Simulation summary

Compound	Space group	Method	Average volume per atom [A^3/atom]
Ta4SeS	P4mm	rev-vdW-DF2	17.9
TiTaC	Pnma, #62	DFT-r2SCAN	13.4